Within HSE06 on r2SCAN geometries, an H atom (neighbours In at 1.97 Å (which has 4 O), In at 1.98 Å (5 O), In at 2.40 Å (4 O); nearest O at 2.43 and 2.50 Å) at an O vacancy holding one H (charge 0; as H on metal; the missing O was bonded to 3 In and 1 Zn; nearest metals In at 1.8 Å, Zn at 2.2 Å, In at 2.5 Å, In at 2.7 Å and In at 2.8 Å) in amorphous InGaZnO4 of low density (5.53 g/cm³) (remark: a learned potential made the glass; it may ionize in a larger cell; this form is never the stable one in HSE06) is found to have a s-projected atomic spin population (PAW sphere) of 0.015 electrons. Within LAK on r2SCAN geometries, a Zn atom (neighbours O at 1.92, 1.93, 1.97 and 1.97 Å; nearest metal Ga at 2.93 Å; 4.37 Å from the defect) at an O vacancy holding one H (charge 0; as H on metal; the missing O was bonded to 2 In, 1 Ga and 1 Zn; nearest metals Zn at 2.1 Å, In at 2.2 Å, In at 2.2 Å, Ga at 2.2 Å and Zn at 3.4 Å) in amorphous In-Ga-Zn oxide (In:Ga:Zn = 2:1:3) (remark: a learned potential made the glass; this form is never the stable one in HSE06) is found to have a s-projected atomic spin population (PAW sphere) of -0.003 electrons, a p-orbital spin population in the atom's PAW sphere of -0.003 electrons and a net spin of d character in the atom's projector augmented-wave sphere of 0.003 electrons.